Calculated properties

formula	space group	functional	real dielectric function ε1(633 nm)	imaginary part of the relative permittivity at 633 nm
Hf3PtAu2Zn3	P-62m	r2SCAN	6.2	25
Mo₅W₂V₂	P1̄, no. 2	r2SCAN	-1.8	27
GaIn₄Ba₂Ge₃	P4̄m2, no. 115	r2SCAN	4.1	23
Ir₆MnMo	P4/mmm, no. 123	r2SCAN	-3.2	52
Ga₂Ni₆La₃	Im3̄m, no. 229	r2SCAN	-12	26
AlGa₄In₃Ba₂	P4̄m2, no. 115	r2SCAN	-0.08	27
Al₄MgLa₅	P4/mmm, no. 123	r2SCAN	-3.8	23
Y3PdPtAgIn3	P-6	r2SCAN	0.00	21
InAgMgSc	F4̄3m, no. 216	r2SCAN	-1.6	13
GaIrB	Cmcm, no. 63	r2SCAN	10	19
AlRuY₂	P4/mmm, no. 123	r2SCAN	1.3	21
LaNiGe2	Cmmm	r2SCAN	-0.83	18
Sc2Zn	Cmcm	r2SCAN	-0.73	17
La₆PSe₅	C2/m, no. 12	r2SCAN+rVV10	0.25	1.9
MgPtAu	Cm	r2SCAN	-6.2	17
GaPt₂La	Pnma, no. 62	r2SCAN	-0.58	23
Pu5Os3	I4/mcm	r2SCAN	0.49	29
Ru₄CrV₃	Pmmm, no. 47	r2SCAN	8.2	37
TiLa₄N₅	I4, no. 79	r2SCAN	6.8	2.7
Au₂CuLa₄Sb₈	I4̄2m, no. 121	r2SCAN+rVV10	6.7	13
Ru₄La₃Ge₄	I4̄3m, no. 217	r2SCAN	8.9	22
ScY₂La₃Te₆	C2/m, no. 12	r2SCAN+rVV10	-0.90	3.6
PdRh₂MgC	P4/mmm, no. 123	r2SCAN	-4.4	23
Cu₄Pt	I4/m, no. 87	r2SCAN	-9.1	16